Mo_6 on θ-TaN(0001) terminated by 1 ML NH at the next N sites, lowest heaped or upright form; DFT (PBEsol) (remark: an idealized termination); shortest Mo-Mo distance within the cluster: 2.28 Å; shortest distance to a surface N atom: 2.03 Å; net Bader charge on the cluster: 1.96 e; net Hirshfeld spin moment on the cluster: 0.0 μB; adhesion energy against the free cluster frozen in this shape (positive if bound): 6.58 eV
a 2-atom Mo cluster on bare TiC(100), lowest flat-lying form; r2SCAN+rVV10; shortest Mo-Mo distance within the cluster: 2.11 Å; shortest distance to a surface C atom: 1.99 Å; net Bader charge on the cluster: 0.55 e; net Hirshfeld spin moment on the cluster: 0.0 μB; adhesion energy against the free cluster frozen in this shape (positive if bound): 4.87 eV
molybdenum cluster (n = 5) on a bare WC(0001) substrate with an tungsten-terminated surface, lowest flat-lying form; r2SCAN+rVV10; shortest Mo-Mo distance within the cluster: 2.30 Å; shortest distance to a surface W atom: 2.56 Å; net Bader charge on the cluster: -0.40 e; net Hirshfeld spin moment on the cluster: 0.0 μB; adhesion energy against the free cluster frozen in this shape (positive if bound): 16.15 eV
cluster of 4 Mo atoms on Ti(0001), lowest heaped or upright form; DFT (PBEsol) (remark: includes a change of the slab's own moment; the program warned about an electronic state; the slab's magnetism may be an artefact); shortest Mo-Mo distance within the cluster: 2.30 Å; shortest distance to a surface Ti atom: 2.55 Å; net Hirshfeld spin moment on the cluster: 0.0 μB; adhesion energy against the free cluster frozen in this shape (positive if bound): 13.50 eV
cluster of 6 Mo atoms on the clean β-Si3N4(0001) surface, lowest flat-lying form; r2SCAN+rVV10 (remark: the surface is metastable, as it has a lower form; the flat form isn't level); shortest Mo-Mo distance within the cluster: 2.17 Å; shortest distance to a surface N atom: 1.99 Å; net Bader charge on the cluster: 3.87 e; net Hirshfeld spin moment on the cluster: 4.1 μB; adhesion energy against the free cluster frozen in this shape (positive if bound): 20.91 eV
adsorbed Mo 3-mer on clean rutile-type TiO2(110), lowest flat-lying form; r2SCAN+rVV10 (remark: depends on the slab's thickness); shortest Mo-Mo distance within the cluster: 2.31 Å; shortest distance to a surface O atom: 2.01 Å; net Bader charge on the cluster: 1.95 e; net Hirshfeld spin moment on the cluster: 1.1 μB; adhesion energy against the free cluster frozen in this shape (positive if bound): 6.36 eV
4-atom molybdenum cluster supported on monolayer SnS2 in the 1T phase, lowest heaped or upright form; r2SCAN+rVV10; shortest Mo-Mo distance within the cluster: 2.45 Å; shortest distance to a surface S atom: 2.25 Å; net Bader charge on the cluster: 2.77 e; net Hirshfeld spin moment on the cluster: 0.0 μB; adhesion energy against the free cluster frozen in this shape (positive if bound): 10.07 eV
Mo_2 cluster on α-cristobalite SiO2(101) with 4.9 single silanols per nm², lowest flat-lying form; r2SCAN+rVV10 (remark: may include a change of the surface itself); shortest Mo-Mo distance within the cluster: 2.00 Å; shortest distance to a surface O atom: 2.40 Å; net Bader charge on the cluster: 0.17 e; net Hirshfeld spin moment on the cluster: 0.1 μB; adhesion energy against the free cluster frozen in this shape (positive if bound): 0.81 eV
6-atom Mo cluster on hydroxylated monoclinic HfO2(-111), with 2.3 terminal OH and 2.3 bridging OH per nm², lowest flat-lying form; r2SCAN+rVV10 (remark: the flat form isn't level); shortest Mo-Mo distance within the cluster: 2.15 Å; shortest distance to a surface O atom: 2.05 Å; net Bader charge on the cluster: 0.82 e; net Hirshfeld spin moment on the cluster: 0.1 μB; adhesion energy against the free cluster frozen in this shape (positive if bound): 6.04 eV
Mo 3-atom cluster on the bare (001) face of tetragonal W2N (β-Mo2N-type), lowest flat-lying form; DFT (PBEsol) (remark: the surface is metastable, as it has a lower form); shortest Mo-Mo distance within the cluster: 2.50 Å; shortest distance to a surface N atom: 1.98 Å; net Bader charge on the cluster: 0.16 e; net Hirshfeld spin moment on the cluster: 0.7 μB; adhesion energy against the free cluster frozen in this shape (positive if bound): 12.06 eV
Mo2 cluster on freestanding monolayer MoS2 with one in 16 top S atoms missing, lowest flat-lying form; r2SCAN+rVV10 (remark: the flat form isn't level); shortest Mo-Mo distance within the cluster: 2.12 Å; shortest distance to a surface S atom: 2.47 Å; net Bader charge on the cluster: 0.95 e; net Hirshfeld spin moment on the cluster: 1.0 μB; adhesion energy against the free cluster frozen in this shape (positive if bound): 4.78 eV
cluster of 6 Mo atoms on the clean β-Mo2N(001) surface, lowest flat-lying form; DFT (PBEsol); shortest Mo-Mo distance within the cluster: 2.28 Å; shortest distance to a surface N atom: 2.03 Å; net Bader charge on the cluster: 0.59 e; net Hirshfeld spin moment on the cluster: 0.0 μB; adhesion energy against the free cluster frozen in this shape (positive if bound): 17.55 eV